Computed values

We ran r²SCAN on hydrogen interstitial (H_i) in a-In-Ga-Zn-O with In:Ga:Zn = 4:1:1 (charge -1, hydroxyl O bonded to In at 2.11 and 2.13 Å, next O at 2.1 Å from H) (remark: a learned potential made the glass; this method's wavenumbers just missed their lab check) and found that its harmonic O-H stretching frequency is 3573 1/cm, its O–H bond length is 0.974 Å and its Bader charge of the hydrogen atom is 0.59 e. When interstitial hydrogen in amorphous InGaZnO<sub>4</sub> (+1 charge state, In–OH–Zn hydroxyl, d(In–O) = 2.14 Å, d(Zn–O) = 2.21 Å, d(H···O) = 1.9 Å to the next O) is calculated with r²SCAN (remark: a learned potential made the glass; this method's wavenumbers just missed their lab check), the harmonic O-H stretching frequency is 3408 1/cm, the O–H bond length is 0.981 Å and the Bader charge of the hydrogen atom is 0.58 e. We ran r²SCAN on hydrogen interstitial (H_i) in a-In-Ga-Zn-O with In:Ga:Zn = 2:1:2 (charge state +1, hydroxyl group, O–Zn bonds 1.99 and 2.08 Å, O–Ga bond 2.05 Å, nearest H···O contact 2.34 Å) (remark: a learned potential made the glass; this method's wavenumbers just missed their lab check) and found that its harmonic O-H stretching frequency is 3680 1/cm, its O–H bond length is 0.969 Å and its Bader charge of the hydrogen atom is 0.57 e. When interstitial hydrogen in amorphous Ga<sub>2</sub>O<sub>3</sub> (charge +1, hydroxyl O bonded to Ga at 1.87 and 1.91 Å, next O at 1.73 Å from H) is calculated with r²SCAN (remark: a learned potential made the glass; this method's wavenumbers just missed their lab check), the harmonic O-H stretching frequency is 3482 1/cm, the O–H bond length is 0.975 Å and the Bader charge of the hydrogen atom is 0.63 e.